First-principles data

| compound | symmetry | method | result | experimental value |
|---|---|---|---|---|
| NaTi2VSe4 | C2/m | DFT (r2SCAN) | density 5.14 g/cm³; energy above competing phases 58 meV/atom; cohesive energy 4.38 eV/atom; states at Fermi level 0.10 per eV per atom | - |
| La$_{3}$FeO$_{5}$ | Pmmm | r2SCAN+U | density 5.84 g/cm³; energy above competing phases 234 meV/atom | - |
| Ti$_{3}$MnRh$_{2}$Si$_{3}$ | Amm2 | DFT (r2SCAN) | density 6.38 g/cm³; energy above competing phases 17 meV/atom; cohesive energy 5.57 eV/atom; states at Fermi level 0.76 per eV per atom | - |
| RbAuF$_{4}$ | I4/mcm | DFT (r2SCAN) | density 5.23 g/cm³; energy above competing phases -117 meV/atom; cohesive energy 3.24 eV/atom | density 5.25 g/cm³ (KBrF4 type, powder, X-ray density) |
| CsGdS$_{2}$ | P6$_{3}$/mmc | DFT (PBE) | density 4.89 g/cm³; energy above competing phases -155 meV/atom; cohesive energy 4.48 eV/atom | - |
| SrIn$_{2}$Se$_{4}$ | Cccm | DFT (r2SCAN) | density 5.04 g/cm³; energy above competing phases 10 meV/atom; cohesive energy 3.59 eV/atom | - |
| Na3Ni10O20 | P2/m | r2SCAN+rVV10 | density 4.34 g/cm³; energy above competing phases 4 meV/atom; cohesive energy 4.50 eV/atom | - |
| CaReB$_{3}$ | P2$_{1}$/m | DFT (r2SCAN) | density 7.78 g/cm³; energy above competing phases -17 meV/atom; cohesive energy 6.05 eV/atom; states at Fermi level 0.13 per eV per atom | - |